Formula	System	Method	Remark	Result
Si dangling bond (backed by two Si and one O) with added O near the interface of HfO2 on Si(001)	0.6 Å deep in Si, interface 2, bottom Si(001)/HfO2 interface	HISS	one site in one model; the site was built around H, so may be tight; a lower structure may be missing; the passivant also bonds to other atoms; not checked against measurements	passivation reaction energy (negative if exothermic) exchanging atoms with O2 molecules (Fermi level at mid-gap of Si) -4.52 eV; passivation reaction energy (negative if exothermic) from H2O, releasing H2 (Fermi level at mid-gap of Si) -1.76 eV
As dangling bond (backed by one As, one Ga and one In) with added O near the interface of Al2O3 on As-terminated In0.5Ga0.5As(001)	depth 0.9 Å in the In0.5Ga0.5As, upper As-terminated (001) face against Al2O3, interface 1	DFT (r2SCAN)	one site in one model; the site was built around H, so may be tight; a lower structure may be missing; the passivant also bonds to other atoms; not checked against measurements	passivation reaction energy (negative if exothermic) exchanging atoms with O2 molecules (Fermi level at mid-gap of In0.5Ga0.5As) -2.92 eV; passivation reaction energy (negative if exothermic) from H2O, releasing H2 (Fermi level at mid-gap of In0.5Ga0.5As) -0.44 eV